{"compound": "NpRh2Ge2", "space_group": "I4/mmm", "system": "+1.5% uniaxial strain along [001]", "method": "DFT (PBEsol)", "density of states within about 0.2 eV of the Fermi energy [states/eV per atom]": 1.779, "spin polarization ratio near the Fermi energy [%]": 74.42, "largest on-site spin moment [Bohr magnetons]": 3.639, "total energy per atom referenced to zero strain [meV per atom]": 1.996, "uniaxial stress (+ tensile, − compressive) [GPa]": 2.621}
{"compound": "trigonal Ti4FeAl2O", "space_group": "P-3m1", "method": "DFT-LDA", "calculated band gap Eg [eV]": 0.00}
{"compound": "rhombohedral Mn2Ti3GaS8", "space_group": "R-3m", "method": "r2SCAN meta-GGA", "remark": "not the ground state", "magnetic moment [Bohr magnetons per atom]": 0.89}
{"compound": "α-mercuric sulfide", "method": "GW (G0W0@r2SCAN)", "calculated band gap Eg [eV]": 2.78, "lab value": "band gap = 2.0 eV (hexagonal, 300 K)"}
{"compound": "tetragonal BFO", "system": "+3% strain along the [100] axis, no transverse cell relaxation", "method": "rev-vdW-DF2", "remark": "doubtful", "harmonic mean of the directional hole effective masses [m_e]": 2.670}
{"compound": "rhombohedral HgCdSTe", "space_group": "R3m", "system": "ε_biax = -1% in the (0001) plane", "method": "DFT (PBEsol)", "total energy per atom referenced to zero strain [meV per atom]": 1.606, "average in-plane stress (tensile positive) [GPa]": -0.803}
{"compound": "Sr2RhCdN", "space_group": "P4/mmm", "method": "DFT (PBEsol)", "density of states within about 0.2 eV of the Fermi energy [states/eV per atom]": 0.395, "shear modulus (VRH average) [GPa]": 36.23, "Young's modulus (Voigt–Reuss–Hill average) [GPa]": 92.32, "C11 [GPa]": 112.7, "C12 [GPa]": 13.47, "C13 [GPa]": 37.61}
{"compound": "tetragonal BaHfPb2O6", "space_group": "P4mm", "method": "mBJ", "calculated band gap Eg [eV]": 1.20}